First-principles data

- HfTi2Pt2NiAl3 (Amm2, #38): PET-OMat-S (machine-learned potential) compression modulus 147 GPa